Task: estimate the r²SCAN on HSE06 geometries result for Ag on Ge's site in diamond-cubic Ge (Fd-3m) (at the measured lattice, charge -2, spin 1/2, about Cs symmetry, nucleus: Ge with 4 Ge at 2.45 to 2.46 Å, 6.09 Å from the atom with the most spin, mean of 2 alike) (remark: probably depends on the cell's size; sensitive to the k-mesh; the isotropic part lacks core polarization).
Answer: isotropic ⁷³Ge hyperfine constant -13.6 MHz and ⁷³Ge anisotropic hf coupling A_aniso (A∥ = A_iso + 2A_aniso) -1.87 MHz

Q: What does PBEsol ΔSCF on r²SCAN+rVV10 geometries give for an I atom (in H2ISi; bonded to Si, and to Cu of the surface) of reacted SiH2I2 (split into H2ISi (on Cu and O) and I (on Cu)) on pristine Cu2O (111) facet (coverage = 0.81/nm2) (remark: not checked against measurements; another termination may be more stable; the surface is metastable, as it has a lower form; includes a rearrangement of the slab; other products may be lower)?
A: The I 3d5/2 binding energy shift relative to I bonded to Si in gas-phase SiH2I2 is -0.89 eV.

Q: What does r2SCAN give for the Al-vacancy pair (Al_Zn–v_Zn) in zinc monoselenide (in the q = -1 charge state)?
A: The atoms-in-molecules (AIM) charge of one selenium atom 4.2 Å from the defect's center is -1.05 e, the average Bader charge of 4 Zn atoms 5.2 Å from the defect center is 0.79 e and the atoms-in-molecules (AIM) charge of one zinc atom 5.9 Å from the defect's center is 0.79 e.

Task: estimate the rev-vdW-DF2 result for the band of the O-H stretch of hydrogen-bonded OH bonded to Si (one mode per cell) at the reacting site before the step O-HfCl3* + iPrOH → O-HfCl2(OiPr)* + HCl (earlier: HfCl4 binds at O-H and loses Cl as HCl) on α-cristobalite SiO2(101) slab bearing 4.9 single silanols (≡Si-OH) per square nanometer of surface (1.6 nm² supercell) (remark: not checked against measurements).
Answer: integrated IR absorption intensity per cell, polarised along the surface normal 120 km/mol

Task: estimate the r2SCAN result for Sn on Si's site next to interstitial F in diamond cubic Si (Fd-3m) (net spin 1 μB at charge 0 and 0 μB at charge -1, in a metastable form at charge 0) (remark: one charge is never the lowest (negative U); this method missed its lab check).
Answer: (-1/0) CTL above the VBM 0.11 eV and (-1/0) CTL below the CBM 0.66 eV

Task: estimate the HSE06-D3(BJ)//r²SCAN+rVV10 result for the reaction O-SiMe3* + [AlMe2(OiPr)]2 → O-Al2Me3(OiPr)2* + SiMe4 (inhibitor's displacement; following O-H* + SiMe3(NMe2) → O-SiMe3* + HNMe2; the grafted Si is bonded to one O of the surface) on hydroxyl-covered α-Al2O3(0001) surface bearing 15.3 bridging OH groups nm⁻² (surface cell area 1.37 nm²) (remark: not checked against measurements).
Answer: activation energy with respect to the adsorbed reactant 3.95 eV, apparent barrier referenced to separated reactants 2.80 eV, reverse barrier from the adsorbed products 4.42 eV and overall energy barrier including desorption (largest rise from any state to a later one) 3.95 eV

Q: What does r²SCAN+rVV10//rev-vdW-DF2 give for the splitting of CH2CHCHN(CH2)CH2* into CH2NCH2* and CH2CHCH* on the silicon-terminated (111) face of NiSi2 already carrying 7.8 adsorbed oxygen atoms per square nanometer (1.15 nm² surface supercell) (remark: the same calculation in rev-vdW-DF2 missed its lab check on clean surfaces' barriers; the layer has a lower arrangement that the search missed; the surface itself rearranges; counts from the reactant's rearranged layer; the search may have missed a lower arrangement of the layer; may include a further rebuilding of the surface)?
A: The change in apparent activation energy relative to the clean surface, both measured from the gas phase is 0.07 eV.

Q: What does HSE06 give for a complex of P substituting for Si and vanadium substituting for Si in 4H-carborundum (P6_3mc, no. 186) (lowest-energy configuration for each charge state) (remark: not checked against measurements)?
A: The relaxation volume in charge state 0 is 3.2 Å³, the dE_f/dε for biaxial strain in the (001) plane, tension positive, q = 0 is -123 meV/%, the lowest slope of formation energy vs. tensile strain among defect orientations, uniaxial stress along [100], charge 0 is -65 meV/% and the strain sensitivity of the defect formation energy under [100] uniaxial tensile stress, signed maximum over orientations (q = 0) is -37 meV/%.

Q: What does r²SCAN with a full core hole give for an O atom (neighbours Ga at 1.89 Å (which has 5 O), Zn at 2.02 Å (4 O), Zn at 2.06 Å (4 O), In at 2.20 Å (6 O)) in amorphous indium gallium zinc oxide with an atomic ratio of In:Ga:Zn = 2:1:3 (non-defective cell, melt-quench realization 1, spectrum broadened by 1 eV, photon energies calibrated using the experimental ZnO peak) (remark: such values missed their lab check; a learned potential made the glass)?
A: The O K-edge absorption onset at a cross section of 0.25 Mb is 532.22 eV, the center of gravity of the O K-edge absorption from 528 to 548 eV is 538.78 eV, the photon energy of the 1st of 2 absorption maxima at the oxygen K edge is 534.5 eV and the O K-edge XAS peak position (peak 2 of 2) is 539.4 eV.

Task: estimate the HSE06 result for P on Si's site near the interface of HfO2 on Si(001) (0.4 Å into the Si from interface 1, the upper (001) face of Si against HfO2) (remark: one site in one model; shallow levels aren't counted; includes a wider rearrangement of the stack).
Answer: stable charge state at the Si VBM 1 e and stable charge state with the Fermi level at the conduction band minimum of Si -1 e

Task: estimate the binary-encounter-Bethe (BEB) theory on G0W0 levels//ωB97X-D3(BJ) result for gaseous Cu(acac)(N2) (name: (acetylacetonato)(dinitrogen)copper) (remark: not checked against measurements).
Answer: Maxwellian electron-impact ionization rate coefficient at T_e = 2 eV 6.9e-16 m³/s, Maxwellian electron-impact ionization rate coefficient at T_e = 3 eV 4.7e-15 m³/s, Maxwellian electron-impact ionization rate coefficient at T_e = 5 eV 2.8e-14 m³/s and Maxwellian electron-impact ionization rate coefficient at T_e = 10 eV 1.4e-13 m³/s

Q: What does rev-vdW-DF2 give for the band of the O-H stretch of hydrogen-bonded OH bonded to Ga (one mode per cell) at the reacting site after the step O-H* + Si(OEt)4 → O-Si(OEt)3* + EtOH on amorphous InGaZnO4 with a surface OH density of 6.9 nm⁻² (1.2 nm² supercell) (remark: one small patch, and a learned potential made the glass; the product may have lower forms)?
A: The average bond length for the stretching mode is 0.982 Å.

Q: What does r²SCAN+rVV10 give for a surface O atom (bonded to 3 Zn; 2.7 Å below the adsorbate-free surface's top heavy atom) beside intact adsorbed SiMe3(NMe2) on fluorinated wurtzite-phase ZnO(10-10) carrying 11.9 F/nm² (coverage = 0.75/nm2) (remark: the surface is metastable, as it has a lower form; a bond of the surface opens)?
A: The smallest bond length d(O–Zn) is 1.87 Å and the longest O–Zn bond is 1.91 Å.

Task: estimate the PBEsol ΔSCF on r²SCAN+rVV10 geometries result for a surface Hf atom (bonded to 6 O, and to F of the adsorbate; 2.0 Å below the adsorbate-free surface's top heavy atom; one of 2 alike) beside intact adsorbed MoF6 on hydroxylated monoclinic HfO2(-111), with 2.3 terminal OH, 2.3 bridging OH and 2.3 H2O per nm² (coverage 0.76 per nm²) (remark: its lab check passed, but had no case like this; a bond of the surface opens; less sure for a transition metal in a compound).
Answer: hafnium 4f7/2 core-electron binding energy shift (ΔCEBE) from the same level in the substrate 0.25 eV

Task: estimate the HSE06 ΔSCF on r²SCAN geometries result for a Ga atom (with a share of the trapped electrons; neighbours O at 1.83, 1.86 and 1.91 Å; nearest metal Ga at 2.63 Å; 1.59 Å from the defect) at an O vacancy (charge 0; the missing O was bonded to 3 Ga; nearest metals Ga at 1.4 Å, Ga at 1.6 Å, Ga at 2.0 Å, Zn at 3.4 Å and Ga at 3.5 Å) in amorphous Ga-Zn oxide (Ga:Zn = 2:1) (remark: not checked against measurements; a learned potential made the glass).
Answer: Ga 2p core-level shift (CLS) from the mean Ga binding energy in the pristine film -0.57 eV

Task: estimate the r2SCAN result for a Zn atom (bonded to 4 O; to 5 O without the defect; 3.38 Å from the defect) at interstitial H (charge -1; as H on metal; nearest metals Zn at 1.7 Å, Zn at 1.7 Å, Ga at 2.9 Å, Zn at 3.1 Å and Ga at 3.4 Å) in amorphous indium gallium zinc oxide with an atomic ratio of In:Ga:Zn = 1:3:6 (remark: such values missed their lab check; a learned potential made the glass; usually not the lowest form at this charge).
Answer: ⁶⁷Zn C_Q -13.7 MHz and quadrupolar asymmetry parameter η_Q 0.87

Task: estimate the PBEsol on r²SCAN geometries result for one Ca interstitial in phosphorus-doped silica glass with one P per eight Si (average of the lowest-energy sites of the cells) (remark: not checked against measurements; the glass is a bond-switching model).
Answer: (0/+2) CTL above the VBM 2.39 eV

Task: estimate the PBEsol result for a single Co adatom on the Ru_0.75Au_0.25 top layer of Ru(0001) (remark: the same calculation in r2SCAN+rVV10 missed its lab check on metal adatoms; the added element's arrangement is assumed).
Answer: adatom adsorption energy, E_ads = E(slab+atom) − E(slab) − E(atom) -4.847 eV

Q: What does rev-vdW-DF2 give for O transfer to the surface (MoO2Br2* → MoOBr2* + O*) on the Si-terminated Mo3Si(110) slab with a preadsorbed Mo layer of 17.7 atoms nm⁻² (1.35 nm² surface supercell) (remark: this method missed its lab check on clean surfaces' barriers; the barrier may be too high, as the path starts above the reactants' lowest state)?
A: The TS energy vs. gas-phase reactant is -7.11 eV.

Q: What does r2SCAN give for the bound vacancy–sulfur pair in elemental tantalum (Im-3m, no. 229) (S neighboring 5 Ta, incl. vacancy formation, μ_S from S2(g)) (remark: not checked against measurements)?
A: The solution energy without ZPE correction is -0.53 eV and the zero-point-corrected energy of solution ΔE_sol is -0.51 eV.

Task: estimate the DD-RSH-CAM result for W at an interstitial site in alpha-niobium(IV) oxide (I4_1/a, no. 88) (remark: this charge state isn't settled).
Answer: W–O nearest-neighbour bond length for charge +4 2.08 Å, W–O nearest-neighbour bond length for charge +2 2.08 Å and W–O nearest-neighbour bond length for charge 0 2.08 Å

Task: estimate the r²SCAN+rVV10//rev-vdW-DF2 result for the surface reaction CH3NCCH* → CH2NCCH* + H* over θ-CuAl2(101) (Al/Cu termination) (remark: not checked against measurements).
Answer: reaction energy E_rxn, non-interacting separate adsorbates 0.55 eV

Task: estimate the binary-encounter-Bethe (BEB) theory on G0W0 levels//ωB97X-D3(BJ) result for gaseous SiH3(OPh) (name: (phenoxy)silane) (remark: not checked against measurements).
Answer: total electron-impact ionization cross section Q_ion(70 eV) 19.5 Å², total electron-impact ionization cross section Q_ion(100 eV) 18.9 Å², total electron-impact ionization cross section Q_ion(200 eV) 14.9 Å², total electron-impact ionization cross section Q_ion(500 eV) 8.72 Å² and total electron-impact ionization cross section Q_ion(1000 eV) 5.27 Å²

Task: estimate the HSE06 on r²SCAN geometries result for an In atom (bonded to 6 O at 2.09 to 2.40 Å) in amorphous In-Zn mixed oxide with a molar In-to-Zn ratio of 2:1 (defect-free quenched configuration #5) (remark: such values missed their lab check, which had only other elements; a learned potential made the glass).
Answer: ¹¹⁵In NMR quadrupolar coupling parameter C_Q 175 MHz